Calculated properties

According to GGA-PBEsol, a (112̄0)-oriented Mg₂LaTaO₆ surface (R3̄) (5.6 Å slab) has a surface energy of 0.97 J/m^2.
According to GGA-PBE, a 2D sheet of ordered GeTe₀.₂₅S₀.₇₅ has a nearest-neighbor distance averaged over all atoms of 2.471 angstrom, a distance between the outermost atomic planes of 2.841 angstrom, a lattice parameter a of 7.644 angstrom, a cell parameter along the b axis of 9.050 angstrom, an average distance d_avg from S to the 3 nearest atoms of 2.464 angstrom and an average distance d_avg from Te to the 3 nearest atoms of 2.815 angstrom.
At the LDA level, NbCoPb (F4̄3m) shows an electron effective mass m* of 1.28 m0.
At the GGA-PBEsol level, L12 TiZn₃ (Pm3̄m) shows a DOS near EF (about ±0.2 eV) of 0.773 states/eV per atom and an average Fermi velocity of 3.592 10⁵ m/s.
At the GGA-PBEsol level, Nb2WV3C3 (R3) shows an atomic volume of 12.0 A^3/atom.
According to PET-OMat-S (machine-learned potential), Sr₂PtAgAs₂ (P6̄m2) has an atomic volume of 24.9 A^3/atom.
At the HSE06@PBE level, ZrSi₃O₈ (Cmmm) shows a calculated minimum direct band gap of 5.106 eV.
At the HSE06@PBE level, a (010)-oriented Si₃Ge₂Sn surface (Imm2) (H-terminated 4.0 Å slab) shows a calculated minimum direct band gap of 2.249 eV.